Compound & Case & Theory & Remark & Relative energy with respect to the monoclinic phase [meV per formula unit] \\
\hline
Y,P co-doped antipolar orthorhombic Pbca HfO$_2$ with 9.38% Y and 9.38% P on the cation sites & zero stress, one Hf$_{26}$Y$_3$P$_3$O$_{64}$ special quasirandom structure (SQS) & r2SCAN+rVV10 & not checked against measurements & 44.3 \\